transition-state theory on rev-vdW-DF2//r2SCAN+rVV10 run on Cl-terminated α-cristobalite SiO2(101) (4.9 Cl/nm²), reaction RuCp2 → Ru(C5H5)* + C5H5* (opening one of the surface's Si-O bonds; RuCp2 = bis(cyclopentadienyl)ruthenium), at a gas pressure of 10 Pa, in a 1.63 nm² simulation cell (remark: this method missed its lab check on sticking probabilities; other bonds change too; with estimated vibrations) finished: log10 of the surface reaction rate constant relative to the adsorbed state, k in s⁻¹, T = 250 °C = -44.3
transition-state theory on rev-vdW-DF2//r2SCAN+rVV10 run on TiN(111), with a full layer of O in the places of the next N, and H on one O in three, carrying the product of O-H* + Ru(dmbd)(CO)3 → O-Ru(CO)3(dmbd·H)*, reaction Ru(CO)3(dmbd·H)* + H2 → RuH(CO)3(dmbd·H)* + H* (with that H on an atom that held the fragment), at a gas pressure of 10 Pa, in a 0.93 nm² simulation cell (remark: not checked against measurements; includes a rearrangement of the surface; with estimated vibrations) finished: log10 of the surface reaction rate constant relative to the adsorbed state, k in s⁻¹, T = 250 °C = 12.6
transition-state theory on rev-vdW-DF2//r2SCAN+rVV10 run on bare Mo(110), reaction Mo(CO)6 → Mo(CO)5* + CO* at a full inhibitor layer of C6H6 (bound by C6H6 → C6H5* + ½ H2; 2.6 per nm²), 1.54 nm² cell, gas at 10 Pa (remark: not checked against measurements; from a constrained structure, not a true saddle; the inhibitors move aside, over an unknown barrier; the rate leaves out the wait in a deeper state, so may be far too fast; the top is only an upper limit; the top may be a constrained point on the way into the layer; with estimated vibrations) finished: log10 of the surface reaction rate constant relative to the adsorbed state, k in s⁻¹, T = 250 °C = 2.5
transition-state theory on ωB97M-V//r2SCAN+rVV10 run on amorphous HfO2 with 6.7 F per nm², reaction Ru(tmm)(CO)3 → Ru(tmm)(CO)2* + CO (Ru(tmm)(CO)3 = tricarbonyl(trimethylenemethane)ruthenium) at a full inhibitor layer of butanethiol (bound by BuSH + F* → C4H9S* + HF; 4.2 per nm²), 1.19 nm² cell, gas at 10 Pa (remark: not checked against measurements; a higher saddle may lie on the way; a surface atom is drawn up, over an unknown barrier; an unconfirmed saddle; one patch of a glass that a learned potential made; the slab has a lower form; with estimated vibrations) finished: log10 of the surface reaction rate constant relative to the adsorbed state, k in s⁻¹, T = 250 °C = -16.8
transition-state theory on rev-vdW-DF2//r2SCAN+rVV10 run on clean (110) surface of tungsten, reaction [C4H9S]* + SiH3(NiPr2) → NiPr2* + [C4H9S]SiH3 (SiH3(NiPr2) = (diisopropylamino)silane) at a full inhibitor layer of butanethiol (bound by BuSH → C4H9S* + ½ H2; 6.1 per nm²), at a gas pressure of 10 Pa, in a 1.48 nm² simulation cell (remark: not checked against measurements; from a constrained structure, not a true saddle; with estimated vibrations) finished: log10 of the surface reaction rate constant relative to the adsorbed state, k in s⁻¹, T = 250 °C = -63.9
transition-state theory on optB88-vdW//r2SCAN+rVV10 run on clean (0001) surface of ruthenium, reaction [C5H14NSi]* + Hf(OiPr)4 → OiPr* + [C5H14NSi]Hf(OiPr)3* (Hf(OiPr)4 = tetraisopropoxohafnium) at a full inhibitor layer of (dimethylamino)trimethylsilane (bound by SiMe3(NMe2) → SiC5H14N* + ½ H2; 1.9 per nm²), at a gas pressure of 10 Pa, in a 1.57 nm² simulation cell (remark: not checked against measurements; an unconfirmed saddle; with estimated vibrations) finished: log10 of the surface reaction rate constant relative to the adsorbed state, k in s⁻¹, T = 250 °C = -8.5
transition-state theory on rev-vdW-DF2//r2SCAN+rVV10 run on Si(100)-(2×1), with one H on each dimer atom, reaction MoO2Cl2 → MoO2Cl* + Cl* (opening one of the surface's Si-Si bonds), 1.18 nm² cell, gas at 10 Pa (remark: this method missed its lab check on sticking probabilities; a lower path may exist; a lower, reacted state exists; a spin crossing wasn't calculated; other bonds change too; with estimated vibrations) finished: log10 of the surface reaction rate constant relative to the adsorbed state, k in s⁻¹, T = 250 °C = 0.2
transition-state theory on ωB97M-V//r2SCAN+rVV10 run on a-Al2O3 (7.2 OH/nm²), reaction O-H* + AlMe2(OiPr) → O-AlMe2* + iPrOH (AlMe2(OiPr) = isopropoxodimethylaluminium) at a full inhibitor layer of aniline (bound by aniline + OH* → C6H6N* + H2O; 4.5 per nm²), less one molecule per cell,, at a gas pressure of 10 Pa, in a 1.11 nm² simulation cell (remark: not checked against measurements; from a constrained structure, not a true saddle; one patch of a glass that a learned potential made; the slab has a lower form; the top may be a constrained point on the way into the layer; with estimated vibrations) finished: log10 of the surface reaction rate constant relative to the adsorbed state, k in s⁻¹, T = 250 °C = 2.3